monoclinic hafnium oxide, interstitial hydrogen paired with the oxygen vacancy (Hᵢ–V_O), on the O site with 3 Hf neighbours at a mean 2.08 Å, net spin 0 μB at charge +1 and 1 μB at charge 0 by DFT (r2SCAN) (remark: one charge is never the lowest (negative U); the host also self-traps holes; such values missed their lab check) => emission linewidth at 0 K for hole capture by the 0 charge state 0.50 eV